Calculated properties

formula  symmetry  functional  remark  E_mix (ref. GaO and AlO, both Imm2) [meV/atom]
triclinic AlGa₃O₄  #1  B3LYP  doubtful: it includes the strain energy of another functional's geometry  -30.33